Calculated properties

| Compound | Space group | System | Method | Remark | Result |
|---|---|---|---|---|---|
| Bi$_3$Se$_4$ | R$\bar{3}$m, #166 | +1.6% uniaxial strain along [11-20], other dimensions held | PBE+D3(BJ) | - | density of states within about 0.2 eV of the Fermi energy 0.380 states/eV per atom; strain energy 1.203 meV/atom; σ (uniaxial, tension positive) 0.961 GPa |
| NiCl$_2$ | - | isolated sheet | r²SCAN+rVV10 | - | maximum atom-resolved spin moment 1.592 μB |
| Zr$_6$AlSiC$_4$ | P$\bar{6}$m2, #187 | - | AM05 | doubtful: it includes the strain energy of another functional's geometry | ΔE$_f$ -0.83 eV/atom |
| YInAl2N4 | Pmmm | at 5 GPa | optB88-vdW | - | calculated band gap 1.16 eV |
| Nb$_2$Se$_5$ | C2/m, #12 | - | DFT (PBE) | - | ρ$_{calc}$ 3.891 g/cm^3; nearest-neighbor distance averaged over all atoms 2.433 angstrom; a-axis length 10.21 angstrom; lattice constant b 8.741 angstrom; c-axis lattice parameter 7.034 angstrom; lattice parameter β (conventional cell) 127.9 degrees |
| TiSiC$_2$ | P3m1, #156 | -2.4% uniaxial strain along [11-20], other dimensions held | optB88-vdW | - | calculated band gap 0.73 eV |
| Sn5Si3 | P3m1 | +1.5% biaxial strain in the (0001) plane | LAK | - | density of states within about 0.2 eV of the Fermi energy 0.097 states/eV per atom |
| Mn$_2$SnTiO$_6$ | R3, #146 | - | PBE+U | - | magnetization M 0.00 μB/atom |
| Mg2CdZnO4 | P3m1 | +1% biaxial strain in the (11-20) plane | WC | - | strain energy 1.138 meV/atom; average in-plane stress (σ$_{xx}$ + σ$_{yy}$)/2 (tensile > 0) 1.487 GPa |
| SiGe5N8 | I-4 | -2% biaxial strain in the (001) plane | HSE06@PBE | - | calculated smallest direct gap 3.702 eV |
| PtTe$_2$ | - | isolated sheet | HSE06 hybrid DFT | - | calculated band gap 1.15 eV |
| VHfS$_2$Se$_2$ | - | isolated sheet, +1% uniaxial strain along a shortest lattice vector | PW91 | - | magnetization M 0.18 μB/atom |
| BaSrTi2O6 | Cm | - | DFT (PBE) | - | ΔE$_f$ -3.13 eV/atom |
| AuNi2 | I4/mmm | - | EAM (force field) | without LO-TO splitting | highest optical phonon frequency at Γ 221 cm^-1 |
| CuAgGeO$_3$ | Pmm2, #25 | - | MACE-MPA-0 (machine-learned potential) | - | cell volume per atom 13.4 Å3/atom |
| NaLiSiH6 | F-43m | +0.5% uniaxial strain along [111] | GW (G0W0 from PBE) | - | calculated smallest direct gap 4.222 eV |